Within optB88-vdW, a neutral S interstitial in CaGaAlS4 (Cmcm) (56-atom cell, from the pure elements) (remark: doubtful: it includes the strain energy of another functional's geometry) is found to have a formation energy of 1.0 eV. Within mBEEF, neutral antisite vanadium on the Hf sublattice (site 3 of 4) in VHf4TaC6 (vanadium hafnium tantalum carbide) (P1) (pure-element reservoirs, 36-atom supercell) (remark: doubtful: it includes the strain energy of another functional's geometry) is found to have a formation energy of 2.1 eV. Within r²SCAN, a neutral Cd_{i} center in CdSb2 (cadmium antimonide) (I4_122) (24-atom supercell, Cd-rich conditions) is found to have a formation energy of 0.9 eV. A neutral As_{Sb} center (site 2 of 2) in Ga7PAs4Sb2 (C2) (pure-element reservoirs, 28-atom supercell) was studied in PET-OMat-S (machine-learned potential), where its formation energy equals -0.5 eV. Within LAK, a neutral Va_{Pd} center (6-fold site) in Pd5Se8 (palladium selenide) (I-4m2) (26-atom supercell, Pd-rich conditions) (remark: doubtful: it includes the strain energy of another functional's geometry) is found to have a formation energy of 2.0 eV. Within SCAN+rVV10, a neutral Ga_{Ag} center in Ba-Ag-Ga compound BaAgGa3 (I4mm) (pure-element reservoirs, 25-atom supercell) (remark: doubtful: it includes the strain energy of another functional's geometry) is found to have a formation energy of -0.5 eV. Within GGA-PBEsol, a neutral Va_{Co} center in Y-Co-In compound YCoIn5 (P4/mmm) (pure-element reservoirs, 28-atom supercell) is found to have a formation energy of 0.7 eV. A neutral Se vacancy (site 4 of 4) in Zr5S2Se8 (C2/m) (30-atom cell, from the pure elements) was studied in r2SCAN+D3(BJ)-ATM, where its formation energy equals 3.5 eV. A neutral Co vacancy in CrCo4 (C2/m) (30-atom cell, Co-rich) was studied in GGA-PBEsol (remark: doubtful: it relaxed to a cell whose proportions differ from the given one's by over 8%), where its formation energy equals 2.2 eV. Within HSE, a neutral Va_{Sr} center in Sr2Pt3InGe4 (strontium platinum indium germanide) (P-4m2) (pure-element reservoirs, 30-atom supercell) (remark: doubtful: it includes the strain energy of another functional's geometry) is found to have a formation energy of 3.8 eV. Within DFT-LDA, a neutral Ga-on-Al antisite (site 3 of 3) in In3GaAl3N7 (Cm) (42-atom cell, from the pure elements) (remark: doubtful: it includes the strain energy of another functional's geometry) is found to have a formation energy of 1.8 eV. Within DFT-LDA, a neutral Va_{Mn} center in Cs2MnSe2 (cesium manganese selenide) (Ibam) (pure-element reservoirs, 30-atom supercell) (remark: not the ground state; doubtful: it includes the strain energy of another functional's geometry) is found to have a formation energy of 0.9 eV. A neutral Ti_{i} center in RbTi5Se8 (rubidium titanium selenide) (C2/m) (pure-element reservoirs, 28-atom supercell) was studied in HSE (remark: doubtful: it includes the strain energy of another functional's geometry), where its formation energy equals 0.2 eV. Within r²SCAN, a neutral Sc-on-Sn antisite in Sc3SnCN (P-3m1) (36-atom cell, from the pure elements) is found to have a formation energy of 1.3 eV. Within HSE, a neutral Va_{Al} center (4-fold site) in ordered Ga1.5Al0.5NP (P1) (pure-element reservoirs, 32-atom supercell) is found to have a formation energy of 2.6 eV. Within PET-OMat-S (machine-learned potential), a neutral Va_{Mo} center in Mo-Cr compound MoCr2 (Fd-3m) (24-atom supercell, Mo-rich conditions) is found to have a formation energy of 3.4 eV. A neutral As vacancy (4-fold site) in Sr2Pd4GeAs3 (P-4m2) (30-atom cell, from the pure elements) was studied in MACE-MPA-0 (machine-learned potential), where its formation energy equals 1.4 eV. Within HSE, a neutral Mo_{I} center (site 2 of 4) in MoI3 (molybdenum iodide) (Pmmn) (32-atom supercell, Mo-rich conditions) (remark: doubtful: it includes the strain energy of another functional's geometry) is found to have a formation energy of 3.9 eV. Within HSE, a neutral Rh vacancy (site 3 of 5) in Rh14CuAl (P4/mmm) (32-atom cell, from the pure elements) (remark: doubtful: it includes the strain energy of another functional's geometry) is found to have a formation energy of 2.2 eV. A neutral Li_{i} center in CsLiMnTe2 (cesium lithium manganese telluride) (I-4m2) (pure-element reservoirs, 45-atom supercell) was studied in HSE (remark: not the ground state; doubtful: it includes the strain energy of another functional's geometry), where its formation energy equals 0.9 eV. A neutral O vacancy in SrScPO (Pmc21) (32-atom cell, from the pure elements) was studied in MACE-MPA-0 (machine-learned potential), where its formation energy equals 6.8 eV. A neutral Ga interstitial in In2Ga2S3Se3 (Cm) (30-atom cell, from the pure elements) was studied in rVV10, where its formation energy equals -0.4 eV. Within GGA-PBEsol, a neutral Ti vacancy (site 1 of 2) in Ti3CoS6 (R-3) (30-atom cell, from the pure elements) is found to have a formation energy of 5.0 eV. Within OFR2, a neutral Se_{Ag} center in AgZnGaSe3 (silver zinc gallium selenide) (Cm) (pure-element reservoirs, 36-atom supercell) (remark: doubtful: it includes the strain energy of another functional's geometry) is found to have a formation energy of 1.7 eV. Within DFT-LDA, a neutral Hg vacancy (site 2 of 2) in HgZn2S3 (R3) (24-atom cell, from the pure elements) (remark: doubtful: it includes the strain energy of another functional's geometry) is found to have a formation energy of 3.1 eV. A neutral Al vacancy in TaCuAl2 (P4/mmm) (32-atom cell, from the pure elements) was studied in HSE (remark: doubtful: it includes the strain energy of another functional's geometry), where its formation energy equals 2.7 eV. Within rVV10, a neutral Sn vacancy (next to 2 S and 4 Se) in HfSn3S6Se2 (Pm) (24-atom cell, from the pure elements) (remark: doubtful) is found to have a formation energy of 3.1 eV. Within SevenNet-0 (machine-learned potential), a neutral O vacancy (3-fold site) in Sc6ReO12 (R-3) (38-atom cell, from the pure elements) is found to have a formation energy of 3.7 eV. Within HSE, a neutral I_{As} center in Cd4AsSe2I (I-42m) (pure-element reservoirs, 32-atom supercell) (remark: doubtful: it includes the strain energy of another functional's geometry) is found to have a formation energy of 2.0 eV. A neutral Au_{Pt} center (site 1 of 2) in Pt-Au-Zn compound Pt4AuZn10 (C2/m) (pure-element reservoirs, 45-atom supercell) was studied in r2SCAN+SOC (remark: doubtful: it includes the strain energy of another functional's geometry), where its formation energy equals 0.6 eV. A neutral Mg-on-Pt antisite (next to 4 Mg and 8 Pt) in MgPt3 (Cmmm) (32-atom cell, Pt-rich) was studied in r²SCAN, where its formation energy equals 1.8 eV. A neutral Va_{Sc} center (8-fold site) in Sc-Ir-Cu compound Sc3Ir2Cu (P4/mmm) (pure-element reservoirs, 24-atom supercell) was studied in GGA-PBEsol, where its formation energy equals 4.2 eV.